With r2SCAN, we obtain for Al1 In1 Sc1 [F4̄3m, no. 216] a ΔH_f of -0.21 eV per atom.
With r2SCAN, we obtain for Hf4 In1 Rh1 [P4/mmm, no. 123] (+2.4% (001) biaxial strain, out-of-plane dimension fixed) an average nearest-neighbor distance of 2.998 Å, a shortest Hf–X distance (X in the first shell) of 2.868 Å and a largest Hf–ligand distance in the first coordination shell of 3.330 Å.